Calculated properties

rev-vdW-DF2 run on Cu5 cluster on a (101)-oriented α-cristobalite SiO2 substrate with NH2 at an areal density of 4.9 nm⁻², best structure from the search, no reaction with the substrate (remark: the same calculation in r2SCAN+rVV10 missed its lab check; may include a change of the surface itself; the surface is metastable, as it has a lower form) finished: energy released per atom when isolated adatoms aggregate into the cluster (positive if exothermic) = 1.29 eV, reaction energy for cluster(N) → cluster(N−1) + isolated adatom, all adsorbed = 1.41 eV, excess energy per atom relative to the bulk metal = 1.53 eV, energy released per atom on forming the adsorbed cluster from free gas-phase atoms (positive if exothermic) = 2.07 eV, energy required to break up into separate 3- and 2-atom clusters on the surface = 1.14 eV
r2SCAN meta-GGA run on indium gallium zinc oxide (InGaZnO4) (space group P2/m, #10), P replacing O, no cation disorder, O site with first shell of 3 In + 1 Zn at mean distance 2.12 Å, net spin moment 1 μB in charge state +4 and 0 μB in charge state +3 (remark: it has rearranged away from the named sites; one charge is never the lowest (negative U); an unsure charge correction; one vibration describes it poorly; from an extrapolated curve; such barriers missed their lab check, and real ones can be far lower) finished: classical electron trapping barrier from configuration-coordinate potential energy curves, defect charge +4 before capture = 0.00 eV, activation barrier for capture of an electron at charge +4, Marcus model = 0.00 eV, non-radiative hole-capture barrier by Marcus theory, starting from charge state +3 = 0.00 eV